derived from HSE06, and from the study of doping limits (r²SCAN, against HSE06's band edges) run on CdZn2O3 in Cc finished: separation of the n-type and p-type Fermi-level pinning energies = 3.50 eV
derived from HSE06, and from the study of doping limits (r²SCAN+rVV10, against HSE06's band edges) run on CuInSiTe4 in I-4 finished: separation of the n-type and p-type Fermi-level pinning energies = 0.58 eV
derived from HSE06, and from the study of doping limits (r²SCAN, against HSE06's band edges) run on Ti3SnO8 in P2 finished: separation of the n-type and p-type Fermi-level pinning energies = 2.17 eV
derived from HSE06, and from the study of doping limits (r²SCAN, against HSE06's band edges) run on orthorhombic AgGaS2 finished: separation of the n-type and p-type Fermi-level pinning energies = 1.80 eV